DFT results

1. [Pt(C₃H₄N₂)(H₂O)₃]2+ = [Pt(C₃H₄N₂)(OH)(H₂O)₂]+ + H+ (aqueous), ligand, in any protonation state: pyrazole: ωB97M-V/C-PCM//B3LYP-D4 with no outer waters and a literature proton hydration energy (remark: the same calculation in ωB97M-V/SMD missed its lab check) dissociation constant (pKa, 25 °C) -7.0
2. loss of H⁺ from the neutral complex [TiO(C₂H₃O₂)₂(H₂O)₂] to give [Ti(C₂H₃O₂)₂(OH)₃]⁻ in water, ligand, in any protonation state: acetate: r2SCAN-D4/SMD//B3LYP-D4 with no outer waters and a literature proton hydration energy (remark: the same calculation in ωB97M-V/SMD missed its lab check; the method's mean absolute error on like measurements is 4.0 log units) dissociation constant (pKa, 25 °C) 3.5